{"formula": "Fr2Li2SiO4", "sg": "P-1, triclinic", "xc": "r2SCAN shifted to the HSE06 gap", "long-wavelength limit of the optical refractive index n∞": 1.74, "electronic dielectric constant": 3.02, "index of refraction at 589 nm": 1.76, "double refraction at long wavelengths": 0.020, "birefringence at 589 nm": 0.022, "constringence": 49}
{"formula": "sodalite-type Cd4Al6O12Te", "xc": "r2SCAN shifted to the HSE06 gap", "long-wavelength limit of the optical refractive index n∞": 1.80, "electronic dielectric constant": 3.23, "index of refraction at 589 nm": 1.84, "constringence": 24, "photon energy hν at the 1 per micron onset of direct absorption [eV]": 3.90, "calculated onset–gap separation (E_onset − E_gap) [eV]": 0.03}
{"formula": "Sr2CaSe3", "sg": "P-3m1, trigonal", "xc": "r2SCAN+rVV10 shifted to the HSE06 gap", "long-wavelength limit of the optical refractive index n∞": 2.19, "electronic dielectric constant": 4.81, "index of refraction at 589 nm": 2.30, "double refraction at long wavelengths": 0.002, "birefringence at 589 nm": 0.002, "constringence": 15}
{"formula": "Zn(NH3)2Cl2", "sg": "Ima2, orthorhombic", "measured": "Zn(NH3)2Cl2 (Imma): refractive index = 1.585 (at 589 nm, least principal value)", "xc": "r2SCAN+rVV10 shifted to the HSE06 gap", "long-wavelength limit of the optical refractive index n∞": 1.65, "electronic dielectric constant": 2.72, "index of refraction at 589 nm": 1.67, "double refraction at long wavelengths": 0.044, "birefringence at 589 nm": 0.046, "constringence": 52}
{"formula": "RbLiCdCl4", "sg": "P21/m", "xc": "r2SCAN+rVV10 shifted to the HSE06 gap", "long-wavelength limit of the optical refractive index n∞": 1.72, "electronic dielectric constant": 2.94, "index of refraction at 589 nm": 1.74, "double refraction at long wavelengths": 0.040, "birefringence at 589 nm": 0.042, "constringence": 40}
{"formula": "WFeSn", "sg": "F-43m, cubic", "xc": "r2SCAN shifted to the HSE06 gap", "long-wavelength limit of the optical refractive index n∞": 4.90, "electronic dielectric constant": 24.0, "index of refraction at 589 nm": 9.25, "photon energy hν at the 1 per micron onset of direct absorption [eV]": 1.71, "calculated onset–gap separation (E_onset − E_gap) [eV]": 0.83, "photon energy hν at the 10 per micron onset of direct absorption [eV]": 1.97}
{"formula": "RbCr5Se8", "sg": "C2/m", "xc": "r2SCAN shifted to the HSE06 gap", "long-wavelength limit of the optical refractive index n∞": 3.28, "electronic dielectric constant": 10.8, "index of refraction at 589 nm": 3.32, "double refraction at long wavelengths": 0.192, "birefringence at 589 nm": 0.622, "photon energy hν at the 1 per micron onset of direct absorption [eV]": 1.24}
{"formula": "NbHBr6", "sg": "P-1", "xc": "r2SCAN+rVV10 shifted to the HSE06 gap", "long-wavelength limit of the optical refractive index n∞": 2.35, "electronic dielectric constant": 5.52, "index of refraction at 589 nm": 2.74, "double refraction at long wavelengths": 0.428, "birefringence at 589 nm": 0.680, "photon energy hν at the 1 per micron onset of direct absorption [eV]": 2.35}
{"formula": "Ca2YNpN4", "sg": "P2/m", "xc": "r2SCAN shifted to the HSE06 gap", "long-wavelength limit of the optical refractive index n∞": 2.61, "electronic dielectric constant": 6.80, "index of refraction at 589 nm": 2.85, "double refraction at long wavelengths": 0.334, "birefringence at 589 nm": 0.411, "photon energy hν at the 1 per micron onset of direct absorption [eV]": 1.74}
{"formula": "ZnNi2IrO6", "sg": "R3, rhombohedral", "xc": "r2SCAN+U shifted to the HSE06 gap", "long-wavelength limit of the optical refractive index n∞": 3.49, "electronic dielectric constant": 12.2, "index of refraction at 589 nm": 2.55, "double refraction at long wavelengths": 0.229, "birefringence at 589 nm": 0.260, "photon energy hν at the 1 per micron onset of direct absorption [eV]": 1.11}
{"formula": "Cs2SnBr5F", "sg": "I4mm, tetragonal", "xc": "r2SCAN+rVV10 shifted to the HSE06 gap", "long-wavelength limit of the optical refractive index n∞": 1.81, "electronic dielectric constant": 3.28, "index of refraction at 589 nm": 1.86, "double refraction at long wavelengths": 0.039, "birefringence at 589 nm": 0.042, "constringence": 19}
{"formula": "C14H18O3", "sg": "P1", "xc": "r2SCAN+rVV10 shifted to the HSE06 gap", "long-wavelength limit of the optical refractive index n∞": 1.68, "electronic dielectric constant": 2.82, "index of refraction at 589 nm": 1.71, "double refraction at long wavelengths": 0.106, "birefringence at 589 nm": 0.120, "constringence": 35}
{"formula": "BaAlNbO5", "sg": "C2/c, monoclinic", "xc": "r2SCAN shifted to the HSE06 gap", "long-wavelength limit of the optical refractive index n∞": 1.98, "electronic dielectric constant": 3.92, "index of refraction at 589 nm": 2.03, "double refraction at long wavelengths": 0.048, "birefringence at 589 nm": 0.053, "constringence": 27}
{"formula": "Cd2(SO4)(OH)2", "sg": "P21/c", "xc": "r2SCAN shifted to the HSE06 gap", "long-wavelength limit of the optical refractive index n∞": 1.68, "electronic dielectric constant": 2.82, "index of refraction at 589 nm": 1.70, "double refraction at long wavelengths": 0.012, "birefringence at 589 nm": 0.014, "constringence": 56}
{"formula": "Ba2MnZrS5", "sg": "Cmc21, orthorhombic", "xc": "r2SCAN+rVV10 shifted to the HSE06 gap", "long-wavelength limit of the optical refractive index n∞": 2.46, "electronic dielectric constant": 6.05, "index of refraction at 589 nm": 2.69, "double refraction at long wavelengths": 0.160, "birefringence at 589 nm": 0.246, "photon energy hν at the 1 per micron onset of direct absorption [eV]": 2.10}
{"formula": "SbOF3", "sg": "P212121, orthorhombic", "xc": "r2SCAN shifted to the HSE06 gap", "long-wavelength limit of the optical refractive index n∞": 1.62, "electronic dielectric constant": 2.62, "index of refraction at 589 nm": 1.64, "double refraction at long wavelengths": 0.066, "birefringence at 589 nm": 0.074, "constringence": 41}